ThGa (Pnma), -1.5% uniaxial strain along [001]; r2SCAN; longest Th bond length in the first coordination shell 3.290 Å; mean lateral strain ε_lat 0.464 %
ThCr2B6 (Immm), -2% uniaxial strain along [001]; r2SCAN; longest Th bond length in the first coordination shell 3.531 Å; mean lateral strain ε_lat 0.419 %